r2SCAN+rVV10 predicts that HoOCl in R3̄m has a density of 6.38 g/cm³ and an energy above competing phases of -116 meV/atom.
r²SCAN predicts that Ir₂TiSc in Fm3̄m has a largest atomic moment of 0.35 μB, a magnetisation of 0.13 T, a size of the spin polarisation at Fermi level of 42 % and a lead of parallel spins over the best other order of 7 meV per magnetic atom.
r2SCAN+U predicts that BeMn2TeF4 in P-4 has a calculated least direct gap of 2.67 eV.
r2SCAN+U predicts that CuSi₂O₅ in Pmma (remark: the magnetic order is undecided) has a net magnetic moment of 0.12 μB per atom.
r²SCAN predicts that RuTlO₄ in I4₁/a has a largest atomic moment of 0.37 μB, a magnetisation of 0.00 T and a size of the spin polarisation at Fermi level of 0.00 %.
r²SCAN gives Pd₈V₃Nb in Pmmm (remark: metallic, and in good metals electrons carry most of the heat) a Debye mean of the sound speeds of 3.00 km/s, a highest sound speed in any direction of 5.75 km/s, a lowest sound speed in any direction of 2.06 km/s, an acoustic impedance of a polycrystal of 54.2 MRayl and a least lattice thermal conductivity at 300 K by Cahill's model of 0.89 W/(m K).
r²SCAN gives Nb₂SrO₆ in P4/mmm a net magnetic moment of 0.00 μB per atom.
PBEsol+DMFT at 600 K with a fixed double counting gives MnTi₂ in I4/mmm (double counting: fixed, bands: pbesol, kelvin: 600) a magnetic ions' share of the states at the poorer edge of the gap by DMFT, taken as 0 if there is no gap or a wide band sets it of 0.00 % and a mean lasting moment of the Mn atoms by DMFT of 0.23 μB.
r²SCAN gives TaCa₂Te₄ in P1̄ a volume of 32.0 Å³ per atom.
r2SCAN+rVV10 gives BPTeSe₃ in R3m a density of 5.18 g/cm³, an energy above competing phases of 218 meV/atom, a cohesive energy of 3.36 eV/atom and a states at Fermi level of 0.29 per eV per atom.
r²SCAN predicts that CdAs in Pbca has a net magnetic moment of 0.00 μB per atom.
HSE gives CuCaO₂ in C2/m a largest atomic moment of 0.72 μB, a magnetisation of 0.00 T and a lead of parallel spins over the best other order of -1 meV per magnetic atom. In the lab, CuCaO2 (P4/mmm) shows an ordered moment of 0.51 μB (for Cu).